Simulation summary

The (100) facet of Ag2ClBr [Fmm2] (11.2 Å slab) was studied in HSE06, where its calculated lowest direct bandgap equals 3.019 eV.

Within r2SCAN, the (100) facet of InGa4As5 [I-4m2] (6.1 Å slab) is found to have a calculated lowest direct bandgap of 0.939 eV. As measured, Ga0.8In0.2As (alloy, F-43m) has a band gap of 1.13 eV (film, 300 K, direct; epitaxial single crystal on (100) GaAs, n = 1e17-1e18 cm-3, electroreflectance).

Within r2SCAN, a sheet of TiSnSe4 [P2/c] (thickness of 2 layers) is found to have a calculated lowest direct bandgap of 0.524 eV.

Within HSE06, Ga2GeTe [I-42d] is found to have a calculated lowest direct bandgap of 0.952 eV.

The (001) facet of MgS [P4_2/mnm] (10.2 Å slab) was studied in vdW-DF-cx, where its calculated lowest direct bandgap equals 3.134 eV.

Within r2SCAN+D3(BJ), Ra2GeO4 [I4/mmm] is found to have a calculated lowest direct bandgap of 3.267 eV.

The (010) facet of Tl2Se5 [C2/m] (12.3 Å slab) was studied in GLLB-SC, where its calculated lowest direct bandgap equals 1.168 eV.

The (100) facet of CuCd2InS4 [I-42m] (14.1 Å slab) was studied in HSE06, where its calculated lowest direct bandgap equals 1.865 eV.

Within HSE12, CsRbPdSe2 [Imm2] is found to have a calculated lowest direct bandgap of 2.806 eV.

Within HSE06, the (11-20) facet of IrF3 [R-3c] (4.9 Å slab) is found to have a calculated lowest direct bandgap of 2.285 eV.

Within r2SCAN+rVV10, the (010) facet of Zr2NiS4 [Cm] (7.3 Å slab) is found to have a calculated lowest direct bandgap of 0.711 eV.

The (010) facet of SbAlTe3 [P2_1/m] (6.1 Å slab) was studied in SCAN, where its calculated lowest direct bandgap equals 1.041 eV.

The (110) surface of BaHfSe3 [Cmcm] (10.0 Å film) was studied in HISS+SOC, where its calculated lowest direct bandgap equals 2.544 eV.

The (110) facet of FrCdI3 [C2/m] (17.4 Å slab) was studied in HSE06, where its calculated lowest direct bandgap equals 3.918 eV.

cristobalite-type GeO2 [P4_12_12] was studied in HSE06, where its calculated lowest direct bandgap equals 5.498 eV. Experiment gives GeO2 (rutile, P42/mnm) a band gap of 4.68 eV.

A sheet of GeSSe [Pmm2] (1 layer) was studied in HSE06+D3, where its calculated lowest direct bandgap equals 1.677 eV.